1. EuMgAg5 (I-4m2): r2SCAN meta-GGA V/N 20.2 Å3/atom
2. rhombohedral LaAc3Al4O12 (No. 166): r2SCAN meta-GGA V/N 11.4 Å3/atom
3. monoclinic TiCu2Au2 (No. 12): r2SCAN meta-GGA V/N 14.7 Å3/atom
4. CeYSe3 (Cmcm): r2SCAN+rVV10 V/N 26.9 Å3/atom
5. orthorhombic MnCo2 (No. 63): r2SCAN meta-GGA V/N 11.7 Å3/atom
6. Ti3NbS6 (R-3): r2SCAN meta-GGA V/N 18.1 Å3/atom
7. orthorhombic Ho2YbSe4 (No. 62): r2SCAN+rVV10 V/N 25.6 Å3/atom
8. triclinic Pu(HSO4)2(SO4) (No. 2): r2SCAN+U V/N 11.9 Å3/atom
9. LiHoGe (P-62m): r2SCAN meta-GGA V/N 20.0 Å3/atom
10. orthorhombic La4Ir2Au (No. 62): r2SCAN meta-GGA V/N 29.1 Å3/atom
11. In2SiF6 (Fm-3m): r2SCAN meta-GGA V/N 16.7 Å3/atom
12. TiTaSn (I4/mmm): r2SCAN meta-GGA V/N 19.5 Å3/atom
13. Sc4Zn3Al (R-3m): r2SCAN meta-GGA V/N 18.7 Å3/atom
14. tetragonal Y2RuPt3Al4 (No. 115): r2SCAN meta-GGA V/N 18.1 Å3/atom
15. orthorhombic MgAg5 (No. 65): r2SCAN meta-GGA V/N 17.4 Å3/atom
16. orthorhombic C4H5N (No. 62): r2SCAN+rVV10 V/N 8.9 Å3/atom